Computed values

compound  space group  system  functional  remark  ionization energy [eV]  experiment
MnVO4  Pmn21  (100) face, 4.3 Å slab  WC  -  5.9  -
galena (PbS)  -  (001) face, 8.8 Å slab  HSE06@PBE  -  4.6  PbS (Fm-3m): ionisation energy = 5 eV (photoemission threshold)
ordered Ga0.2Al0.8Sb  Imm2  (100) face, 4.4 Å slab  PBEsol  -  5.1  -
1T-HfSe2  P-3m1  nanosheet, 4L  LDA  -  5.7  -
ScAl3O6  P-3m1  (10-10) face, 8.2 Å slab  PBEsol  -  6.4  -
TlGaTe2  I4/mcm  (101) face, 5.3 Å slab  HSE06@PBE  -  5.1  -
In2AlAs2Sb  Imm2  (100) face, 4.4 Å slab  PBE  -  5.1  -
ordered Sn0.5Si0.5O2  Cmmm  (010) face, 13.0 Å slab  LDA  -  7.8  -
Tl3AsSe3  R3m  (11-20) face, 14.7 Å slab  WC  -  4.6  -
anatase-type ZrO2  I41/amd  (110) face, 4.2 Å slab  PBE  -  5.2  -
aragonite-type PbCO3  -  (001) face, 12.8 Å slab  HSE06@PBE  -  7.3  -
ferroelectric orthorhombic HfO2  -  (100) face, 7.8 Å slab  r2SCAN  doubtful: a label or description may not fit the structure that was computed  7.5  -
BeZnO2  I-42d  (110) face, 9.0 Å slab  PBE+D3(BJ)  -  6.3  -
rhombohedral LaOF  R-3m  (11-20) surface, 4.0 Å film  WC  -  4.9  -
Cu2WP2Cl2  -  neutral P monovacancy (V(P)) in a sheet, supercell of 28 atoms  r2SCAN  doubtful  4.4  -
Janus SnSSe  P3m1  nanosheet, 2L  r2SCAN+D3(BJ)  doubtful  6.7  -
Zr2Se3S  Cm  sheet, 1 layer  LDA  -  5.8  -
ordered In0.5Ga0.5Se  R3m  nanosheet, 1-layer  LDA  doubtful  6.2  -
MgCdZn2S4  Cm  (010) face, 9.8 Å slab  LDA  -  6.4  -
CuTe2Cl  -  nanosheet  PBE+D3  -  5.0  -
ordered Mg0.2Hg0.8Te  I-4m2  (100) face, 4.6 Å slab  PBE  -  5.2  -
Ga3As2Sb  Imm2  (010) face, 6.3 Å slab  HSE06+D3(BJ)  -  4.9  -
Cd3SeTe2  Imm2  (100) face, 9.0 Å slab  PBE  -  5.4  -
SnHf3O8  Immm  (001) face, 6.8 Å slab  PBE  -  7.7  -